DFT results

Crystal  Symmetry  System  Method  Result
zircon LuVO4  -  under an applied pressure of 6 GPa  PBEsol  static εr 11.2
HfTaWMo  #6  -  r²SCAN  bulk resistivity at room temperature 20.1 uOhm cm
CuRhS2  #164  -  PBEsol  V/N 14.6 Å^3/atom
Cd7S4Te3  #160  -  Stillinger-Weber (force field)  Hill shear modulus 27.12 GPa; modulus of elasticity (Hill average) 68.89 GPa; stiffness matrix element C11 84.34 GPa; stiffness matrix element C12 30.73 GPa; stiffness matrix element C13 30.64 GPa; stiffness matrix element C33 98.18 GPa